DFT results

La2NP (R-3m), +0.5% biaxial strain in the (0001) plane by PET-OMAD-S (machine-learned potential) (remark: without LO-TO splitting) => ω_max(Γ) 397 cm⁻¹